Computed values

At the r2SCAN level, a Ga atom (bonded to 4 O; 2.60 Å from the defect) at interstitial H (charge -1; as a hydroxyl; nearest metals Zn at 2.3 Å, Zn at 2.4 Å, Ga at 2.6 Å, Zn at 2.6 Å and In at 3.0 Å) in amorphous In-Ga-Zn oxide (In:Ga:Zn = 1:3:6) (remark: not checked against measurements; a learned potential made the glass; metals trap two of the electrons, and in HSE06 such forms are almost never as stable as charge +1; includes a lasting rearrangement of the glass; without the cell's charged background, about 0.2 eV higher per unit of positive charge; with the core hole its sign may differ) shows an initial-state gallium 1s core-electron binding energy minus its mean value in the film without defects of -0.52 eV and an initial-state ΔBE(Ga 1s) vs. the same atom without the defect of -0.43 eV.
According to r2SCAN, an O atom (bonded to 1 In, 1 Ga and 1 Zn; to 1 In, 1 Ga and 2 Zn without the defect; 2.85 Å from the defect) at an O vacancy holding one H (charge -1; as H on metal; the missing O was bonded to 1 In and 2 Zn; nearest metals Zn at 1.8 Å, Zn at 2.0 Å, In at 2.1 Å, In at 3.3 Å and Ga at 3.4 Å) in a-InGaZnO (In:Ga:Zn = 3:1:2) (remark: such values missed their lab check; a learned potential made the glass; it may ionize in a larger cell; metals trap two of the electrons, and in HSE06 such forms are almost never as stable as charge +1) has a ¹⁷O quadrupolar coupling constant C_Q of 4.24 MHz and an asymmetry parameter η of the electric field gradient tensor of 0.79.
According to HSE06, tantalum in an interstitial position in Al7ScN8 (space group Cm, no. 8) (atomically ordered alloy) (remark: a lower state may be missing; not converged with the cell's size; spin-orbit coupling matters here, and is left out; less sure for a partly filled d or f shell; the host's gap may be too narrow; this method missed its lab check) has a (+1/0) level's depth below the conduction band minimum of 1.54 eV, a (0/−1) level relative to the valence band maximum of 4.42 eV and a (0/−1) level's depth below the conduction band minimum of 0.93 eV.
According to HSE06 on r²SCAN geometries, Mg-substituted 3C-SiC (F-43m, 1.56% of the C sublattice, dopant concentration 7.6×10²⁰ cm⁻³) (non-SOC calculation, ordered array of charge-neutral dopants, undoped r2SCAN cell parameters, dopant point group 3m) (remark: not checked against measurements; another form is close in energy, and other methods may prefer it) has a VBM shift upon doping, with host-core alignment of -0.071 eV, a valence-band-edge spectral weight after doping of 87 %, a projection of the VBM state onto Mg of 0.1 %, a ΔEC on doping (host-core aligned) of 0.006 eV, an unfolded spectral weight of the conduction band minimum of 93 % and a percentage contribution of magnesium to the conduction band minimum (CBM) of 1.6 %.
According to RPBE//r²SCAN+rVV10, the reaction O(surface) + F2(g) → 2 F(surface) + 1/2 O2(g) on α-quartz SiO2(0001) slab with 9.7 F per nm², in which 1.4 O per nm² had each been exchanged for 2 F (1.44 nm² surface cell) (remark: not checked against measurements) has an average ΔE of reaction over the coverage range from zero to the present coverage of -3.66 eV.
At the harmonic transition-state theory on rev-vdW-DF2 level, the reaction MoCp2Cl2* + Al(CH3)3* → MoCp2Cl* + Al(CH3)3Cl* on Mo(110) (remark: this method missed its lab check on barriers; a pose with a barely broken bond is lower; an adsorbate's ring lies on the surface, and has nearly left its metal; the barrier may be far too high, as the path may not begin at the reactant's lowest pose; only an estimate, as no saddle converged) shows a log10(k_rev/s⁻¹) at 300 °C, per site at unit coverages of -11.1.
At the r²SCAN+rVV10 level, a top Ga atom (originally bonded to 3 O) carrying 1 acnac (the surface has 1 H on its O atoms; acnac = 4-iminopent-2-en-2-olate) on bare β-Ga2O3(010) (1.37 nm² cell) (remark: the surface is metastable, as it has a lower form) shows a sum of the Bader charges of the ligands of -0.50 e, an outward shift of the Ga atom of 0.38 Å and a number of surface atoms still bonded to the Ga atom of 2.
According to HSE06, C on Si's site with added H near the SiO2/4H-SiC(11-20) interface (interface 1, depth 2.3 Å on the 4H-SiC side) (remark: one site in one model; shallow levels aren't counted; its depth differs with its charge) has a stable charge state at the VBM of 4H-SiC of 1 e and a defect charge state with the Fermi level at the conduction band edge of 4H-SiC of -1 e.
At the LAK on r²SCAN geometries level, an O atom (bonded to 4 Zn; 2.73 Å from the defect) at interstitial H (charge -1; as H on metal; nearest metals Zn at 1.6 Å, Zn at 2.2 Å, Zn at 2.7 Å, In at 2.8 Å and Zn at 3.0 Å) in amorphous InZnO_x (In/Zn = 2/1) (remark: such values missed their lab check; a learned potential made the glass; usually not the lowest form at this charge; includes a lasting rearrangement of the glass; the sign means little, as η is near 1) shows a ¹⁷O quadrupolar coupling constant C_Q of -1.57 MHz.
At the r²SCAN+rVV10 level, a single In adatom on Si(100)-(2×1), with one OH and one H on each dimer, and every OH on the same side of the row (remark: this method missed its lab check on metal adatoms) shows an adsorption energy from the free atom, in one structure with a surface group's bond to H opened of -1.095 eV.
At the PBEsol on r²SCAN geometries level, V on Ta's site in amorphous TaC (mean over sites) (remark: not checked against measurements; a learned potential made the glass; sites were chosen for an easy hop of the host's atom) shows a migration barrier into a neighboring Ta vacancy of 1.23 eV.
At the HSE06 ΔSCF on r²SCAN+rVV10 geometries level, a Si atom (bonded to 2 N and 2 C) of intact adsorbed SiMe2(NMe2)2 on F-terminated amorphous Al2O3 (7.2 F nm⁻²) (θ = 0.90 nm⁻²) (remark: its lab check passed, but had no case like this; one small patch, and a learned potential made the glass; the surface is metastable, as it has a lower form) shows a Si 2p3/2 BE (vs. E_vac of the adsorbate-free surface, one-point calibration to experiment) of 108.55 eV.
According to RPBE//r²SCAN+rVV10, the reaction Mn* + 2 Cl* + 2 iPrOH(g) → Mn vacancy + Mn(OiPr)2(g) + 2 HCl(g) at a top Mn atom (originally bonded to 5 Cl) on MnCl2(10-14) (1.58 nm² cell) (remark: r2SCAN+rVV10 missed its lab check on which materials etch) has an overall reaction energy per removed atom of 2.78 eV.
According to r2SCAN, a niobium dopant on a silicon site in Si2CN4 (space group Aea2, no. 41) has a net atomic charge of Nb from Bader analysis, defect charge state +1 of 2.53 e, a net atomic charge of Nb from Bader analysis, defect charge state 0 of 2.21 e, a net atomic charge of Nb from Bader analysis, defect charge state -1 of 1.86 e and a net atomic charge of Nb from Bader analysis, defect charge state -2 of 1.98 e.
At the level of a mean-field microkinetic model on r²SCAN+rVV10//rev-vdW-DF2 (worse than guessing on published processes), thermal ALD of Cu on Cu(111) from Cu(P(CH3)3)Cp, then O2, then H2 (doses: 10 Pa for 2 s then 100 Pa for 10 s then 100 Pa for 10 s, with 5 s purges) (remark: this model missed its lab check; the precursor already loosens a ligand as it lands; the model has no sink for the precursor's carbon, so any that stays limits growth; saturation is unsure, as dense layers rebuild the surface; no growth of Cu, with solid C favoured; that may be false, as this functional puts deposition too far uphill; a gap in growth may be false, as a full layer can jam in the model) shows a net growth per cycle (GPC) of Cu at 100 °C of 0.013 atoms/nm².
According to r2SCAN, an In atom (bonded to 5 O; to 6 O without the defect; 2.80 Å from the defect) at interstitial H (charge -1; as a hydroxyl; nearest metals Zn at 2.5 Å, Zn at 2.7 Å, In at 2.8 Å, In at 2.8 Å and In at 3.0 Å) in amorphous InZnO_x (In/Zn = 1/1) (remark: such values missed their lab check, which had only other elements; a learned potential made the glass; it may ionize in a larger cell; metals trap two of the electrons, and in HSE06 such forms are almost never as stable as charge +1) has an indium-115 quadrupolar coupling C_Q of 207 MHz and an asymmetry parameter η of the electric field gradient tensor of 0.40.
According to HSE06, an oxygen self-interstitial adjacent to a hafnium dopant on a lanthanum site in hexagonal La2O3 (charge 0, spin 1/2, about Cs symmetry, nucleus: La with 7 O at 2.33 to 2.92 Å, 5.27 Å from the atom with the most spin) (remark: this charge is never the stable one) has an atomic spin population (Voronoi partitioning) of 0.000 electrons.
At the PBEsol on rescaled r²SCAN geometries level, cleavage on the (0001) plane of ZnO (space group P63mc) (wurtzite structure, cut between atomic planes 1.98 Å apart, with Zn outermost on one side and O on the other) (remark: not checked against measurements) shows an ideal cleavage strength (rigid separation, estimated at the opening where the r2SCAN stress peaks) of 27.3 GPa.
At the r²SCAN+rVV10 on rev-vdW-DF2 geometries level, an ordered monolayer of the carboxylic acid C19H38O2 (R-COOH → RCOO* + ½ H2, R = octadecyl) on bare (100) surface of ZrN (4.77 molecules/nm², 1 per cell) (remark: this kind of calculation missed its lab check; such changes were mostly too negative) shows a work function change upon coating of 0.27 eV.
At the r²SCAN+rVV10 on rescaled rev-vdW-DF2 geometries level, the Ir_Si defect 3.1 Å beneath the Ni-terminated (100) surface of δ-Ni2Si (b < a < c setting) (remark: the same calculation in rev-vdW-DF2 missed its lab check on pure metals; the clean slab may be magnetic; a whole plane shifted sideways, so it may depend on the slab's size) shows an E_sub (Ir replacing Si, solid Ir and Si as references) of 2.82 eV.
According to HSE06, H interstitial adjacent to the As-terminated GaAs(001)/Al2O3 interface (8.8 Å into the GaAs from interface 1, the upper As-terminated (001) face of GaAs against Al2O3, bonded to 1 As + 1 Ga at charge +1, bonded to 1 Ga at charge -1) (remark: one site in one model; this method missed its lab check) has a U_eff (q = 0) of -0.90 eV.
According to r²SCAN-D4//ωB97X-D3(BJ), gas-phase DEA of Ni(OH)(hfac) releasing the hfac⁻ anion and neutral Ni(OH) (hfac: hexafluoroacetylacetonato) (remark: not checked against measurements) has a thermodynamic threshold energy at 0 K of 0.59 eV.
At the r²SCAN on r²SCAN+rVV10 geometries level, the reaction Si-N + HBr → Si-Br + H-N of one molecule with one Si-N bond in non-crystalline Hf2Si2O5N2 (at one 1.75 Å bond picked for a low transition state and as typical, with the attacked Si bonded to 2 O and 2 N, and the leaving N to 3 Si at angles of 110° and 120° to the bond) (remark: barely checked against measurements; a learned potential made the glass; other bonds change too; probably about 0.2 eV too low, to judge by coupled cluster on molecules; the search is unsure in glasses with a metal; the attacked bond doesn't fully break; a higher saddle may lie on the way) shows a TS energy (relative to the isolated molecule and bare glass) of 2.22 eV.
At the HSE06 ΔSCF on r²SCAN+rVV10 geometries level, a surface O atom (bonded to 3 Hf, and to B of the adsorbate; 3.0 Å below the adsorbate-free surface's top heavy atom) beside intact adsorbed BCl3 on amorphous HfO2 with 6.7 F per nm² (coverage 0.84 per nm²) (remark: its lab check passed, but had no case like this; one small patch, and a learned potential made the glass; the surface is metastable, as it has a lower form) shows an O 1s BE (vs. E_vac of the adsorbate-free surface, one-point calibration to experiment) of 537.45 eV and an oxygen 1s core-electron binding energy shift (ΔCEBE) from the same level in the substrate of 1.82 eV.